DFT results

At the r2SCAN meta-GGA level, NiSi on Si (111), with segregated La shows an interface energy of 0.71 J/m².

According to r2SCAN meta-GGA, Nb₃Au₂ on InGaAs₂ (001) has an interface energy of 0.36 J/m².